Computed values

Q: What does HSE06 give for Y substituting for Sr (15-fold site) in Sr2GeO4 (Ama2) (1 in 8)?
A: The calculated width of the largest electronic gap close to EF is 2.752 eV, the calculated energy separation between the highest filled and lowest empty states is 1.525 eV, the total spin magnetic moment of the cell is 1 μ_B and the highest spin moment of any atom is 0.185 μ_B.